With r²SCAN + Landauer transport, we obtain for NiSi (MnP-type) (101) twin GB with H interstitials (segregant areal density 0.99 nm^-2) (remark: this method missed its lab check on pure metals' clean boundaries; a lower structure may exist; may not be converged) a specific resistance added to the clean boundary's of -0.19 fΩ m², a specific resistance of 1.49 fΩ m², a mean electron reflection probability of 48.1 % and a Landauer conductance per area of 0.3238 ×10¹⁵ S/m².
Calculations on the 77° asymmetric grain boundary (9 -5 -4 -3)/(-3 8 -5 -7) containing O solute atoms in close-packed hexagonal Ru (lowest arrangement found, 2.17 solute atoms per nm²) with LAK + Landauer transport (remark: the same calculation in r2SCAN missed its lab check on pure metals' clean boundaries; the solute changed the boundary's structure) yield a specific resistance added to the clean boundary's of 0.078 fΩ m², a specific resistance of 0.790 fΩ m², a mean electron reflection probability (incident from the (9 -5 -4 -3) grain) of 54.0 %, a mean electron reflection probability (incident from the (-3 8 -5 -7) grain) of 57.5 % and a Landauer conductance per area of 0.7054 ×10¹⁵ S/m².
With PBEsol + Landauer transport, we obtain for H at the Σ11(332)[1-10] STGB in bcc Mo (interstitial, 1.07 solute atoms/nm²) (remark: the same calculation in r2SCAN missed its lab check on pure metals' clean boundaries; may not be converged) a specific resistance added to the clean boundary's of -0.001 fΩ m², a specific resistance of 0.885 fΩ m², a mean electron reflection probability of 52.5 % and a Landauer conductance per area of 0.5928 ×10¹⁵ S/m².
With r²SCAN + Landauer transport, we obtain for H impurity at an interstitial site in the Σ75 asymmetric GB of fcc Cu, θ = 52.2°, (3 -4 0)/(2 -11 10) (number 3 of 151 candidate sites, most stable first, ranked by a machine-learned force field, solute areal density 1.04 nm⁻²) (remark: this method missed its lab check on pure metals' clean boundaries; may depend on the cell's size; may not be converged) a specific resistance added to the clean boundary's of 0.002 fΩ m², a specific resistance of 0.198 fΩ m², a mean electron reflection probability of 18.8 % and a Landauer conductance per area of 0.9487 ×10¹⁵ S/m².
Calculations on interstitial C at the asymmetric 35.4° grain boundary (1 -4 1)/(-11 -4 5) (Σ27) in fcc Rh (site ranked 16 of 129 from the most stable by a learned potential, 1.09 solute atoms per nm²) with LAK + Landauer transport (remark: the same calculation in r2SCAN missed its lab check on pure metals' clean boundaries) yield a specific resistance added to the clean boundary's of 0.024 fΩ m², a specific resistance of 0.456 fΩ m², a mean electron reflection probability (incident from the (1 -4 1) grain) of 52.3 %, a mean electron reflection probability (incident from the (-11 -4 5) grain) of 51.8 % and a Landauer conductance per area of 1.141 ×10¹⁵ S/m².
With LAK + Landauer transport, we obtain for P at the Σ5 (001) twist grain boundary in fcc Ir (substituting for Ir, 1.35 solute atoms per nm²) (remark: the same calculation in r2SCAN missed its lab check on pure metals' clean boundaries; may not be converged) a specific resistance added to the clean boundary's of 0.085 fΩ m², a specific resistance of 0.708 fΩ m², a mean electron reflection probability of 58.5 % and a Landauer conductance per area of 0.8265 ×10¹⁵ S/m².
Calculations on Ti substituting for Al at the (101)[010] symmetric tilt grain boundary in θ-CuAl2 (1.08 solute atoms per nm²) with r²SCAN + Landauer transport (remark: this method missed its lab check on pure metals' clean boundaries; a lower structure of the clean boundary exists; may not be converged) yield a specific resistance added to the clean boundary's of 0.139 fΩ m², a specific resistance of 0.808 fΩ m², a mean electron reflection probability of 44.1 % and a Landauer conductance per area of 0.5459 ×10¹⁵ S/m².
Calculations on phosphorus incorporated on the aluminum sublattice at the Σ5 (310) symmetric tilt grain boundary about [001] in CsCl-type RuAl (segregant areal density 3.55 nm^-2) with r²SCAN + Landauer transport (remark: this method missed its lab check on pure metals' clean boundaries; may not be converged) yield a specific resistance added to the clean boundary's of 0.25 fΩ m², a specific resistance of 2.65 fΩ m², a mean electron reflection probability of 77.6 % and a Landauer conductance per area of 0.2929 ×10¹⁵ S/m².
With LDA + Landauer transport, we obtain for Mn substituted for Si at the (011) twin boundary in TiSi<sub>2</sub> (C54 structure) (areal solute density 0.88 atoms/nm², lattice parameters ordered a < b < c) (remark: the same calculation in r2SCAN missed its lab check on pure metals' clean boundaries; what a magnetic solute adds depends strongly on the functional; the functionals differ on the solute's moment; may not be converged) a specific resistance added to the clean boundary's of 0.285 fΩ m², a specific resistance of 1.08 fΩ m², a mean electron reflection probability of 39.7 % and a Landauer conductance per area of 0.3679 ×10¹⁵ S/m².
With LAK + Landauer transport, we obtain for Cl substituting for Sc at the Σ3 (112)[1-10] symmetric tilt grain boundary in L12 Al3Sc (segregant areal density 1.22 nm^-2) (remark: the same calculation in r2SCAN missed its lab check on pure metals' clean boundaries; may not be converged) a specific resistance added to the clean boundary's of 0.16 fΩ m², a specific resistance of 1.94 fΩ m², a mean electron reflection probability of 52.1 % and a Landauer conductance per area of 0.2687 ×10¹⁵ S/m².
Calculations on Al_Ni substitution at the Σ3 (112)[1-10] STGB in CsCl-type NiAl (segregant areal density 4.98 nm^-2) with r²SCAN + Landauer transport (remark: this method missed its lab check on pure metals' clean boundaries; the solute changed the boundary's structure; may not be converged) yield a specific resistance added to the clean boundary's of 0.239 fΩ m², a specific resistance of 0.529 fΩ m², a mean electron reflection probability of 35.7 % and a Landauer conductance per area of 0.6735 ×10¹⁵ S/m².